- Sc3Ni8Si4 (Fm-3m): r2SCAN shear modulus G 74 GPa, modulus of elasticity 195 GPa
- La2Pt5B2 (P4/mmm, no. 123): r2SCAN shear modulus G 43 GPa, modulus of elasticity 116 GPa
- MoTeO6 (P21, no. 4): r2SCAN+U shear modulus G 87 GPa, modulus of elasticity 191 GPa
- TaRu3C (Pm-3m): r2SCAN shear modulus G 159 GPa, modulus of elasticity 407 GPa
- MnTi2O6 (Pbcn): r2SCAN shear modulus G 110 GPa, modulus of elasticity 285 GPa
- chalcopyrite BeCN2: r2SCAN shear modulus G 308 GPa, modulus of elasticity 706 GPa
- Zr3Si (P42/n, no. 86): r2SCAN shear modulus G 59 GPa, modulus of elasticity 151 GPa
- LaNi2Zn3 (P6/mmm, no. 191): r2SCAN shear modulus G 38 GPa, modulus of elasticity 102 GPa
- Y5Se6S2 (P4332, no. 212): r2SCAN shear modulus G 20 GPa, modulus of elasticity 51 GPa
- Li12HgCd5S12 (Cmm2, no. 35): r2SCAN+rVV10 shear modulus G 23 GPa, modulus of elasticity 60 GPa
- CaW4Ru45Os6 (P-6m2, no. 187): r2SCAN shear modulus G 186 GPa, modulus of elasticity 470 GPa
- Ti3Al25 (R-3m, no. 166): r2SCAN shear modulus G 56 GPa, modulus of elasticity 143 GPa
- NdPaO4 (I41/amd): r2SCAN shear modulus G 72 GPa, modulus of elasticity 193 GPa
- Ti17N18 (P3m1, no. 156): r2SCAN+rVV10 shear modulus G 188 GPa, modulus of elasticity 465 GPa
- CsCuHfSe2S (Cmcm, no. 63): r2SCAN shear modulus G 26 GPa, modulus of elasticity 64 GPa
- Ba3LaBC25F5 (P3, no. 143): r2SCAN shear modulus G 66 GPa, modulus of elasticity 167 GPa
- YScGa4 (Imm2, no. 44): r2SCAN shear modulus G 56 GPa, modulus of elasticity 139 GPa
- TlInTeSe4 (I-4): r2SCAN+rVV10 shear modulus G 16 GPa, modulus of elasticity 40 GPa
- Sr2GaS3 (C2/m, no. 12): r2SCAN+rVV10 shear modulus G 25 GPa, modulus of elasticity 63 GPa
- Sc15VReRu8Pt7 (R3m, no. 160): PBEsol shear modulus G 70 GPa, modulus of elasticity 185 GPa
- MoFeP (P4/nmm): r2SCAN shear modulus G 131 GPa, modulus of elasticity 339 GPa
- Nb3Rh8Pd5 (C2/m, no. 12): r2SCAN shear modulus G 105 GPa, modulus of elasticity 275 GPa
- Ra4TiO6 (Amm2, no. 38): r2SCAN shear modulus G 36 GPa, modulus of elasticity 92 GPa
- RbNbTeO6 (Ima2, no. 46): r2SCAN shear modulus G 79 GPa, modulus of elasticity 193 GPa